compound & system & functional & remark & ΔZPE (adsorbed reactants → transition state) [eV] & change in zero-point energy upon adsorption, before any reaction [eV] \\
\hline
α-cristobalite SiO2(101) with 4.9 single silanols per nm² & reaction O-InMe2* + H → O-InMe* + CH4 (ligand's removal by a hydrogen atom; following O-H* + InMe3 → O-InMe2* + CH4; the grafted In is bonded to one O and one OH of the surface), 1.63 nm² cell & r2SCAN+rVV10 & an electron probably moves, or a bond changes, on adsorption; the surface has already gained unpaired spins & -0.01 & 0.08 \\